{"compound": "BaNa2HfSe3S", "space_group": "Cm", "method": "GGA-PBEsol", "CBM effective mass [m_0]": 0.96}